Simulation summary

freestanding ZrO$_2$ membrane with (100) faces and 8 cation layers, derived from the tetragonal P42/nmc polymorph, indexed in a 3.6 × 3.6 × 5.2 Å basis, double-sided H$_2$O adsorption, 3 per side per 37 Å² cell by r2SCAN+rVV10 (remark: the same calculation in HSE06 missed its lab check; some molecules are loosely bound and turn easily; sensitive to the arrangement of H; the k-mesh can miss a band edge) → ionisation energy (from the bulk band edge, mean of both faces) 6.59 eV
a free-standing (011) film of 8 cation layers cut from monoclinic (P21/c) HfO2, with 1 × (O added as a peroxide) on each face per 37 Å² cell by r2SCAN+rVV10 (remark: not checked against measurements; the k-mesh can miss a band edge) → ionisation energy (mean of both faces) 7.17 eV, electron affinity (mean of both faces) 3.00 eV, calculated band gap (counting any surface states) 4.18 eV
a free-standing (010) film of 7 cation layers cut from polar orthorhombic (Pca21) Hf0.5Zr0.5O2, polar axis c, Hf and Zr in alternate planes, bare by r2SCAN+rVV10 (remark: the same calculation in HSE06 missed its lab check; the k-mesh can miss a band edge) → ionisation energy (from the bulk band edge, face with the higher vacuum level) 7.78 eV, ionisation energy (from the bulk band edge, face with the lower vacuum level) 7.71 eV